compound & space group & system & method & remark & result \\
\hline
orthorhombic PbSnTe2 & Pmma & -1% biaxial strain in the (001) plane & LAK & doubtful & mean density of states in a window of roughly ±0.2 eV centred on E_F 0.069 states/eV per atom \\
GaGe2SbTe5 & P3m1 & +1.5% biaxial strain in the (0001) plane & rVV10 & doubtful & mean density of states in a window of roughly ±0.2 eV centred on E_F 0.286 states/eV per atom \\
WN & P63/mmc & -3% biaxial strain in the (0001) plane & DFT (PBE) & - & mean density of states in a window of roughly ±0.2 eV centred on E_F 0.341 states/eV per atom; E(ε) − E(0) 50.44 meV/atom; average in-plane stress (σ_xx + σ_yy)/2 (tensile > 0) -26.83 GPa \\
PtNiAl2 & P4/mmm & +1.12% shear strain between [010] and [001] & DFT (PBEsol) & - & mean density of states in a window of roughly ±0.2 eV centred on E_F 0.381 states/eV per atom; average v_F 7.574 10⁵ m/s; E(ε) − E(0) 0.560 meV/atom; shear stress σ_s 1.185 GPa \\